DFT results

formula & system & method & remark & result \\
\hline
a free-standing (011) film of 10 cation layers cut from polar orthorhombic (Pca21) ZrO2 & polar axis c, bare & r2SCAN on r2SCAN+rVV10 geometries & not checked against measurements; includes the effect of the field from its faces' net charge; it may have no barrier to the lower form; only metastable & slab energy in excess of the bulk crystal divided by the total area of both surfaces 1.854 J m⁻²; E$_{rel}$ (reference: bulk monoclinic P21/c) 487.7 meV per cation \\
slab model of the orthorhombic Pbcn Hf$_{0.5}$Zr$_{0.5}$O$_{2}$ (111) surface (free-standing, 5 cation layers) & indexed on a 4.9 × 5.7 × 5.2 Å cell, Hf and Zr in alternate planes, in-plane lattice relaxed, with areas as cut, bare & PBEsol on r2SCAN+rVV10 geometries & not checked against measurements; the film left that phase as it relaxed, and what it became depends on the search & slab energy in excess of the bulk crystal divided by the total area of both surfaces 0.614 J m⁻²; E$_{rel}$ (reference: bulk monoclinic P21/c) 331.4 meV per cation; absolute electrostatic potential energy difference between the vacuum regions on either side of the slab 0.01 eV \\